Simulation summary

When a nanosheet of copper monoiodide (CuI) (two layers, parallel, I over Cu) is calculated with r2SCAN+D3(BJ), the ionization energy is 4.94 eV. We ran PBEsol on orthorhombic MnNF (Cmmm, #65) and found that its energy of formation is -0.86 eV/atom.